1. ScInN2 in #166, (11-20) face, 9.8 Å thick film: PBEsol E_vac − E_VBM 4.27 eV
2. RuNiGe2 in #26, (0 1 0) face, 6.2 Å thick film: r2SCAN vacuum work function 4.22 eV
3. RbH2CdOI3 in #9, nitrogen-for-oxygen substitution, on 1 of 4 sublattice sites: PBEsol total magnetization of the cell 1 Bohr magnetons
4. C15 ZrMo2, neutral molybdenum-on-zirconium antisite defect, 24-site supercell, μ_Zr at the Zr-rich limit: PBE E_f 1.82 eV
5. W3MoO12 in #75, tantalum-for-tungsten substitution (site 3 of 3), on 1 of 6 sublattice sites: LDA (remark: doubtful) total magnetization of the cell 0.485 Bohr magnetons, highest spin moment of any atom 0.034 Bohr magnetons
6. Al3As2Sb in #119, (1 0 0) face, 4.2 Å thick film: PBEsol (remark: doubtful: it includes the strain energy of another functional's geometry) surface energy σ 0.60 J m⁻²
7. Al3InN4 in Pm-3m, neutral Al-on-In antisite, 32-atom cell: HSE06 calculated largest gap near EF 3.366 eV, calculated electronic gap between occupied and empty levels 3.366 eV
8. Ba3SrIn4O10 in P1: SevenNet-0 (machine-learned potential) polycrystalline transverse sound velocity 2.548 km/s, elastic-constant Debye temperature TD 328.1 K
9. Nb2CN in #166, (11-20) face, 7.8 Å thick film: PBE vacuum work function 3.74 eV
10. 3R-MoSSe in #160, 2D form, number of layers: 1: LDA cleaving energy 0.34 J m⁻²
11. KLiAg6Se4 in #8: PBEsol E_f -0.33 eV/atom
12. WMoTe4 in P-6m2, In substituting for W, 1 in 4: rev-vdW-DF2 substitution energy 2.11 eV